DFT results

As measured, Rh (Fm-3m) has a Debye temperature of 478 K (calorimetric, low-temperature limit). Within DFT-LDA, Rh is found to have a θD from the mean sound velocity of 528.1 K.

Within DFT (PBEsol), Be2CrCo (No. 225) is found to have a θD from the mean sound velocity of 591.9 K.

AlIn3PSb3 (No. 160) was studied in DFT (r2SCAN), where its θD from the mean sound velocity equals 241.6 K.

Within PET-OMat-S (machine-learned potential), Ga5AlSb6 (No. 8) is found to have a θD from the mean sound velocity of 247.2 K.

Within DFT (PBE), AlGaP2 (No. 156) is found to have a θD from the mean sound velocity of 467.8 K.

Within DFT (PBEsol), Mg2SnSiO6 (No. 8) is found to have a θD from the mean sound velocity of 484.0 K.

Na6ZnCd2 (No. 12) was studied in DFT (PBE), where its θD from the mean sound velocity equals 166.3 K.

Al3BSb2As2 (Pmm2) was studied in DFT (PBE), where its θD from the mean sound velocity equals 338.8 K.

AlB2-type YB2 (P6/mmm) was studied in rev-vdW-DF2, where its θD from the mean sound velocity equals 780.6 K.

As measured, Si (Fd-3m) has a Debye temperature of 625 K (approximate value). Within DFT (PBE), 4H-Si is found to have a θD from the mean sound velocity of 640.2 K.

Within vdW-DF-cx, OsSnSe (Pmn21) is found to have a θD from the mean sound velocity of 339.2 K.

Sn3Ge3Si2 (No. 25) was studied in PET-OMAD-S (machine-learned potential), where its θD from the mean sound velocity equals 258.4 K.

Within SevenNet-l3i5 (machine-learned potential), Al5P4As (No. 44) is found to have a θD from the mean sound velocity of 467.2 K.

HgO (P63mc) was studied in PW91, where its θD from the mean sound velocity equals 116.1 K.

Sn3Ge3Si4 (No. 44) was studied in SevenNet-0 (machine-learned potential), where its θD from the mean sound velocity equals 231.7 K.

Sc3GaN4 (Pmmm) (on the lattice of Sc3InN4) was studied in r²SCAN+rVV10, where its θD from the mean sound velocity equals 722.3 K.